Computed values

r²SCAN on HSE06 geometries gives the Cu_{Si} defect in 4H-SiC [#186] (4H polytype, charge -1, spin 1, on the hexagonal site of Si, about C3v symmetry, nucleus: C with 4 Si at 1.88 to 1.90 Å, 4.76 Å from the atom with the most spin, mean of 6 alike) (remark: not fully relaxed; in a test radical the isotropic part was over 25% off the all-electron value) a ¹³C isotropic hyperfine parameter a_iso of 7.19 MHz and a ¹³C anisotropic hyperfine parameter b (A∥ = a + 2b) of 2.09 MHz.